First-principles data

Compound & Symmetry & Method & Bulk modulus B [GPa] \\
\hline
Sm$_3$Sc(HO$_2$)(SeO$_4$)$_4$(OH)$_3$·4H$_2$O & P1 & r2SCAN+rVV10 & 54 \\
AlMo$_3$Si$_2$ON$_8$H$_3$ & Cm & r2SCAN+rVV10 & 144 \\
OsBeSi & I4mm & DFT (r2SCAN) & 255 \\
TcBe$_4$Si & F$\bar{4}$3m & DFT (r2SCAN) & 190 \\
KYThTiO$_6$ & P4/nmm & r2SCAN+rVV10 & 128 \\
Re4MnC3 & P-6m2 & DFT (r2SCAN) & 308 \\
SmCoGe$_2$ & Cmcm & DFT (r2SCAN) & 102 \\
Zr$_3$Te$_4$ & P6$_3$/m & DFT (r2SCAN) & 48 \\
Rb$_2$HgBe$_{15}$NiHf$_{16}$Te$_{16}$ & P1 & r2SCAN+rVV10 & 35 \\
WAs2O7 & P1 & r2SCAN+U & 85 \\
ScPS & Pnma & DFT (r2SCAN) & 101 \\
Nb4In2C3 & P-3m1 & r2SCAN+rVV10 & 181 \\
CrZr$_3$N$_6$ & Cmc2$_1$ & DFT (r2SCAN) & 197 \\
PaCo2Ga & Fm-3m & DFT (r2SCAN) & 147 \\
Na2LiBa4AgTe4F4 & P222 & DFT (r2SCAN) & 38 \\
SrTh$_3$Al$_8$ & Pmmn & DFT (r2SCAN) & 70 \\